At the RS-DDH level, trigonal Li$_{2}$GeF$_{6}$ (No. 162) shows a computed E$_{gap}$ of 11.78 eV.

According to DFT-HSE06, rhombohedral NiSiO$_{3}$ (No. 148) (uniaxial strain ∥ [0001]: -0.75%) has a computed E$_{gap}$ of 5.09 eV.

According to DFT-HSE06, Ta2TiC3 (Immm) has a computed E$_{gap}$ of 0.00 eV.

According to LAK, cubic Cu$_{2}$O (No. 224) (under biaxial strain of +3% in the (110) plane) has a computed E$_{gap}$ of 0.79 eV. When unstrained Cu2O (Pn-3m) is measured, the band gap is 2.17 eV (300 K, direct).

According to WC+SOC, tetragonal ScPt$_{2}$Zn (No. 123) has a computed E$_{gap}$ of 0.00 eV.

At the DFT (LDA) level, tetragonal ordered Ge$_{0.5}$Si$_{0.5}$S$_{2}$ (No. 82) shows a computed E$_{gap}$ of 2.02 eV.

According to DFT-HSE06, orthorhombic CaPbHf$_{2}$O$_{6}$ (No. 44) (cell parameters taken from SrPbHf$_{2}$O$_{6}$) has a computed E$_{gap}$ of 4.47 eV.

According to DFT-HSE06, monoclinic MgVO$_{2}$ (No. 12) (uniaxial strain ∥ [100]: +1%) has a computed E$_{gap}$ of 2.78 eV.

According to DFT-HSE06, BaSrCa3Te5 (Cm) has a computed E$_{gap}$ of 2.16 eV.

According to HISS+SOC, rock-salt BaO (Fm-3m) has a computed E$_{gap}$ of 3.85 eV. Measurements on it find a band gap of 3.98 eV (NaCl structure, 2 K, direct, at X).

According to PBEsol+DMFT, cubic NaLuRuH$_{6}$ (No. 216) (+2.25% shear deformation between [110] and [001]) has a computed E$_{gap}$ of 2.77 eV.

At the DFT-PBEsol level, monoclinic CuAg$_{4}$Sn (No. 12) shows a computed E$_{gap}$ of 0.00 eV.

At the DFT-HSE06 level, TiNbW2N4 (Amm2) shows a computed E$_{gap}$ of 0.00 eV.

At the HSEsol level, Rb5AuO2Te (P4/mmm) (on the lattice of K5AuO2Te) shows a computed E$_{gap}$ of 2.31 eV.

According to HISS, orthorhombic LaYPt$_{2}$ (No. 38) (under biaxial strain of +0.8% in the (001) plane) has a computed E$_{gap}$ of 0.00 eV.

According to DFT-HSE06, monoclinic BaRuCdH$_{6}$ (No. 8) has a computed E$_{gap}$ of 1.80 eV.